Calculations on Ga3BP4 [R3m, No. 160] (at 20 gigapascals) with MACE-MPA-0 (machine-learned potential) yield a V/N of 16 Å³ per atom.
Calculations on YLaO3 [R32] with DFT (PBEsol) yield a lowest q = 0 optical phonon frequency ν_opt (minus sign if imaginary) of 119.8 1/cm, an average lattice thermal conductivity at room temperature of 5.268 W/m·K, a 300 K lattice thermal conductivity (LTC) transverse to the c axis of 5.798 W/m·K, a κL,c(300 K) of 4.206 W/m·K and an average lattice thermal conductivity of the isotopically pure crystal at room temperature of 5.268 W/m·K.
With hybrid DFT (HSE06), we obtain for ZnSbAs [P3m1, No. 156] a V/N of 22 Å³ per atom.
Calculations on antifluorite magnesium methanide (-1.5% equibiaxial strain in (001)) with r²SCAN+D4 yield a lowest q = 0 optical phonon frequency ν_opt (minus sign if imaginary) of 381.7 1/cm, an ε∞ (isotropic average) of 7.524, a n_avg (long-wavelength limit, mean over directions) of 2.743 and a birefringence (ne − no) of -0.001.